First-principles data

We ran r²SCAN on KNaS$_{2}$O$_{7}$ in #2 and found that its minimum S–O interatomic distance is 1.44 angstrom, its minimum Na–O interatomic distance is 2.28 angstrom and its minimum K–O interatomic distance is 2.68 angstrom.

When Cu$_{2}$Cr$_{3}$SnS$_{8}$ in #166 is calculated with r²SCAN, the minimum Cu–S interatomic distance is 2.28 angstrom, the minimum Cr–S interatomic distance is 2.41 angstrom and the minimum Sn–S interatomic distance is 2.54 angstrom.